Compound & Case & Functional & Remark & Result \\
\hline
single Ti adatom on a freestanding 1T-ZrSe$_{2}$ monolayer & - & r2SCAN+rVV10 + spin-orbit coupling & such values missed their lab check & (+/2+) CTL above the VBM 0.10 eV; (+/2+) CTL below the CBM 0.59 eV; charge-state transition energy E(+2/+1) on the absolute vacuum scale -5.73 eV; (0/+) CTL above the VBM 0.48 eV; (0/+) CTL below the CBM 0.21 eV; charge-state transition energy E(+1/0) on the absolute vacuum scale -5.35 eV \\
zircon-type HfSiO$_{4}$ & phosphorus substitutional on silicon, total magnetization (μB): 0 for q = -1, 1 for q = -2 & DD-r2SCAN & it has rearranged away from the named sites; one charge is never the lowest (negative U); the host itself traps this carrier about as well & (2−/−) CTL above the VBM 8.00 eV; (2−/−) CTL below the CBM 0.58 eV \\